First-principles data

## (101)-oriented ZrSeS₂ surface (P2₁/m, monoclinic), S-terminated, with Se beneath
r²SCAN+rVV10 results
E_surf: 0.39 J m⁻²